Computed values

* Hf3Zr7 (Immm): r²SCAN bare intraband plasma frequency ħω_p 3.63 eV, smallest principal Drude plasma energy ħω_p 3.35 eV, energy of the lowest plasmon mode 16.65 eV, localized surface plasmon resonance quality factor −ε_1/ε_2 at 633 nm 0.07, α_s (opaque sample) 39 %, luminous transmittance T_lum for a 10 nm thin film 21 %
* ScRhP (Pnma, no. 62): r²SCAN ω_p 2.88 eV, √⟨v_F²⟩ 2.73 ×10⁵ m/s, ρ_0λ product 18.0 ×10⁻¹⁶ Ω m², lowest Drude plasma frequency 2.03 eV, highest plasma frequency ω_p in any direction 3.30 eV, ρ_0λ along the best axis 14.0 ×10⁻¹⁶ Ω m²
* Sr2CdCl6 (P21/c): r²SCAN+rVV10 density-of-states mass of conduction electrons 0.57 mₑ, N_c at 300 K 1.1e+19 cm^-3, ΔE to next CB 0.59 eV, m_h* 4.3 mₑ, DOS effective mass m*_DOS (holes) 9.6 mₑ, hole effective density of states (Nv) at 300 K 7.4e+20 cm^-3
* Cs4PuF10 (I4/m, no. 87): r²SCAN saturation magnetization 0.068 T, degree of spin polarisation at the Fermi energy 100 %
* LiRh (P-6m2, no. 187): r²SCAN g(E_F) 0.54 per eV per atom
* Cs2BaPbF6 (Fm-3m, no. 225): r²SCAN first-neighbor distance r(Pb–F) 2.42 Å, first-neighbor distance r(Ba–F) 2.53 Å, first-neighbor distance r(Cs–F) 3.50 Å
* Ba4NpS6 (R-3c, no. 167): r²SCAN+rVV10 E_hull 0.0 meV/atom, cohesive energy (E_coh) 5.26 eV per atom, calculated density 5.00 g/cc, energy of formation including the spin-orbit interaction -2.325 eV per atom
* CuTe2 (Pa-3, no. 205): r²SCAN bulk modulus 55 GPa
* SrLaCuSe2S (Cmcm, no. 63): r²SCAN+rVV10 energy offset between the first and second valence bands 0.00 eV
* TiIr3Ga2 (P4/mmm, no. 123): r²SCAN real permittivity ε′ at 633 nm 7.7, Im(ε) at 633 nm 16
* Ni2P2Se3S3 (P1, no. 1): r²SCAN+rVV10 volume per atom 20 Å^3/atom
* Hf4Fe3Al16 (P4/mmm): r²SCAN Fermi-level DOS projected onto Hf 5d orbitals (per eV per Hf atom) 0.43, Fermi-level DOS projected onto Fe 3d orbitals (per eV per Fe atom) 0.82, Fermi-level DOS projected onto Al 3p orbitals (per eV per Al atom) 0.13